Q: What does PET-OMat-S (machine-learned potential) give for MoCr₈ (I4/mmm) (remark: without LO-TO splitting)?
A: The top optical phonon is 343 cm-1.

Q: What does r²SCAN give for RbCdInCl₆ (P312)?
A: The energy of formation is -1.59 eV/atom.

Q: What does SCAN+rVV10 give for CrHfF₆ (I4/mmm) (AFM, alternating (101) planes)?
A: The calculated band gap is 1.57 eV.

Task: estimate the r²SCAN result for TiTa₂NiSi₄ (Pmm2) (P = 3 GPa) (remark: doubtful: it relaxed to a cell whose proportions differ from the given one's by over 8%).
Answer: density of states within about 0.2 eV of the Fermi level 0.427 states/eV per atom

Q: What does HSE give for W₄AlGeC₂ (P6̄m2)?
A: The energy of formation is 0.12 eV/atom.

Q: What does HSE give for delafossite CuInO₂ (shear strain of +1.5% between the [11̄00] and [112̄0] directions)?
A: The mean electron mass is 0.46 m_e.

Q: What does r²SCAN give for Sc₂InAl₂N₅ (P1̄)?
A: The volume is 10.6 Å³/atom.

Q: What does GGA-PBEsol give for Co₃Cu₃Al₂ (Amm2) ((001)-plane biaxial strain: +1.5%)?
A: The density of states within about 0.2 eV of the Fermi level is 0.921 states/eV per atom, the spin polarisation near the Fermi level is -52.65 %, the largest spin moment on one atom is 0.991 μB, the energy relative to the unstrained cell is 4.393 meV/atom and the mean in-plane stress, positive in tension is 4.257 GPa.

Task: estimate the GGA-PBEsol result for Sr₂CN₂H₂ (P3̄m1).
Answer: hole mass (harmonic mean over directions) 1.322 m_e, shear modulus (Hill average) 15.50 GPa, Young's modulus (Hill average) 42.16 GPa, elastic constant C11 78.89 GPa and elastic constant C12 29.09 GPa

Q: What does DFT-LDA give for TaW₂N₃ (R32) (at the lattice parameters of TaV₂N₃)?
A: The calculated band gap is 0.00 eV.

Task: estimate the HSEsol result for TiCo₆Al₅ (Cmmm).
Answer: calculated band gap 0.00 eV

Q: What does r²SCAN give for Ti₂AlC MAX phase (P6₃/mmc) ((101̄0)-plane biaxial strain: +3%)?
A: The density of states within about 0.2 eV of the Fermi level is 0.334 states/eV per atom, the energy relative to the unstrained cell is 25.37 meV/atom and the mean in-plane stress, positive in tension is 9.180 GPa.